{"compound": "tetragonal Al₂Ir₃Mo", "space_group": "P4/mmm", "system": "(110) surface, 12.2 Å film", "method": "MS-B86bl", "remark": "doubtful: it includes the strain energy of another functional's geometry", "surface formation energy [J m⁻²]": 2.71}
{"compound": "monoclinic AlIn₄P₂As₃", "space_group": "Cm", "system": "(010) surface, 8.4 Å film", "method": "PET-OMAD-S (machine-learned potential)", "surface formation energy [J m⁻²]": 0.62}
{"compound": "CdZn2S2Se", "space_group": "R3m", "system": "(11-20) surface, 5.9 Å film", "method": "GGA-PBEsol", "surface formation energy [J m⁻²]": 0.37}
{"compound": "cubic CoRuZrSc", "space_group": "F-43m", "system": "(110) surface, 11.2 Å film", "method": "r²SCAN", "surface formation energy [J m⁻²]": 2.13}
{"compound": "tetragonal CuTiGeSi", "space_group": "P4/nmm", "system": "(100) surface, 10.8 Å film", "method": "r²SCAN", "surface formation energy [J m⁻²]": 1.96}
{"compound": "CaY4Pt5", "space_group": "P4/mmm", "system": "(101) surface, 13.5 Å film", "method": "SOGGA", "remark": "doubtful: it includes the strain energy of another functional's geometry", "surface formation energy [J m⁻²]": 1.66}
{"compound": "PtNiSi", "space_group": "P4/nmm", "system": "(100) surface, 12.4 Å film", "method": "r²SCAN+rVV10", "surface formation energy [J m⁻²]": 2.29}
{"compound": "trigonal YBa₂S₃", "space_group": "P-3m1", "system": "(11-20) surface, 12.5 Å film", "method": "r²SCAN", "surface formation energy [J m⁻²]": 0.79}
{"compound": "monoclinic AlCoLa", "space_group": "P2₁/c", "system": "(100) surface, 9.4 Å film", "method": "r²SCAN+rVV10", "surface formation energy [J m⁻²]": 1.12}
{"compound": "Pd2Zn3Al2", "space_group": "C2/m", "system": "(001) surface, 12.6 Å film", "method": "DFT-LDA", "remark": "doubtful: it includes the strain energy of another functional's geometry", "surface formation energy [J m⁻²]": 1.81}
{"compound": "RuIr5", "space_group": "Cmmm", "system": "(100) surface, 3.8 Å film", "method": "rMS-RPBEl", "remark": "doubtful: it includes the strain energy of another functional's geometry", "surface formation energy [J m⁻²]": 3.26}
{"compound": "Nb4Au", "space_group": "C2/m", "system": "(100) surface, 13.4 Å film", "method": "DFT-LDA", "remark": "doubtful: it includes the strain energy of another functional's geometry", "surface formation energy [J m⁻²]": 3.49}